DFT results

[GGA-PBEsol] Cs2Te5 (C2/m): lowest optical phonon at the zone centre (negative if imaginary) = 42.89 cm⁻¹, mean lattice thermal conductivity at 300 K = 0.671 W/(m K), mean lattice thermal conductivity at 300 K with a single isotope of each element = 0.674 W/(m K)
[SCAN] TiAgAl (Immm) (remark: doubtful: it includes the strain energy of another functional's geometry): formation energy = -0.2 eV per atom